Simulation summary

With PET-MAD-S 1.6 (machine-learned potential), we obtain for orthorhombic W5GeSi9 (Fmm2) a ΔH_f of -0.3 eV atom⁻¹.
With PBE, we obtain for orthorhombic Ti2SiGe (Pmmm) a mean atomic volume of 15 Å³ per atom.